First-principles data

Calculations on NaMoO2 (space group P63/mmc) (temperature: 300) with r2SCAN+U (remark: without scattering by spins) yield a largest eigenvalue of κ_lat (r2SCAN+U, phonon BTE, T = 300 K) of 20.28 W m⁻¹ K⁻¹, a κ_l,avg (300 K, isotopically pure, BTE, r²SCAN+U) of 15.74 W m⁻¹ K⁻¹, a lattice thermal conductivity along the a axis at 300 K from the Boltzmann transport equation with r2SCAN+U of 20.28 W m⁻¹ K⁻¹, a κ_lat,b (300 K, BTE, r²SCAN+U) of 20.28 W m⁻¹ K⁻¹ and a lattice thermal conductivity along the c axis at 300 K (BTE, r2SCAN+U) of 3.78 W m⁻¹ K⁻¹. With HSE06 hybrid DFT, we obtain for MgNiO2 (space group R-3m) (temperature: 300) a relative weight of the four-phonon channel in the scattering of phonons that carry heat, from HSE06-based Boltzmann transport at 300 K of 6.1 % and a phonon MFP at 50% of cumulative κ_L at 300 K from the HSE06 Boltzmann transport equation of 44.4 nm.